Calculated properties

When Rb (Im-3m) is measured, the density is 1.53 g/cm³ (at STP) and a = 5.63 Å (bcc). Within GGA-PBEsol, bcc Rb is found to have a density ρ of 1.647 g/cm3, a ⟨dNN⟩ of 4.820 angstrom, a cell parameter a of 5.565 angstrom and a mean bond length between the Rb site and its 8 nearest neighbours of 4.820 angstrom. zirconium silicide (Zr3Si) [Pm-3m, #221] was studied in GGA-PBEsol, where its density ρ equals 6.496 g/cm3, its ⟨dNN⟩ equals 3.010 angstrom, its cell parameter a equals 4.257 angstrom and its mean bond length between the Si site and its 12 nearest neighbours equals 3.010 angstrom. In experiments on unstrained BAs (zincblende, F-43m), the density is 5.22 g/cm³ (300 K). cubic BAs (ε_biax = +2.4% in the (110) plane) was studied in GGA-PBEsol, where its density ρ equals 5.002 g/cm3, its ⟨dNN⟩ equals 2.085 angstrom, its shortest As–X distance (X in the first shell) equals 2.085 angstrom, its largest As–ligand distance in the first coordination shell equals 2.113 angstrom and its ε⊥ (normal to the (110) plane) equals -0.629 %. Within GGA-PBEsol, In2AlP2Sb [I-4m2] is found to have a density ρ of 4.649 g/cm3, a ⟨dNN⟩ of 2.525 angstrom, a cell parameter a of 4.209 angstrom, a lattice parameter c of 17.76 angstrom and a mean bond length between the In site and its 4 nearest neighbours of 2.657 angstrom. the W-Ta-Al compound WTaAl2 [P4/mmm, #123] was studied in GGA-PBEsol, where its density ρ equals 11.05 g/cm3, its ⟨dNN⟩ equals 2.757 angstrom, its cell parameter a equals 2.757 angstrom, its lattice parameter c equals 8.274 angstrom and its mean bond length between the W site and its 12 nearest neighbours equals 2.794 angstrom. Within GGA-PBEsol, the W-Ta compound W2Ta [I4/mmm, #139] is found to have a density ρ of 18.72 g/cm3, a ⟨dNN⟩ of 2.743 angstrom, a cell parameter a of 3.182 angstrom, a lattice parameter c of 9.613 angstrom and a mean bond length between the Ta site and its 8 nearest neighbours of 2.782 angstrom.